Computed values

formula, space group, case, expt., functional, computed band gap E_g [eV]
RhCo, "P63/mmc, #194", "(10-10)-oriented surface, 6.8 Å thin film", -, DFT (PBEsol), 0.00
L12 Au3Li, -, "(111)-oriented surface, 11.5 Å thin film", -, DFT (LDA), 0.00
SrTe, -, "thin (110)-oriented layer, approximately 9 Å thick, with Zn on the outermost Sr sites", -, DFT (PBEsol), 0.18
SnS2, "I-42d, #122", "(110)-oriented surface, 15.2 Å thin film", "bulk SnS2 (hexagonal, P-3m1): band gap = 2.3 eV", rVV10, 1.34
BiSbSe2Te, "R3m, #160", "two-dimensional (2D) nanosheet, 1-layer slab", "bulk BiSbSe2Te (phase not stated): band gap = 0.3 eV (single crystal, approximate, bulk gap of topological insulator)", HSE06@PBE, 1.35
alpha-cristobalite-like CO2, "P41212, #92", -, -, hybrid DFT (HSE06), 8.89
ordered Sn0.5Ge0.5O2, "I41md, #109", "(110)-oriented surface, 9.4 Å thin film", -, HSE06@PBE, 3.06
YCd4SbO4, P4/mmm, -, -, hybrid DFT (HSE06), 0.56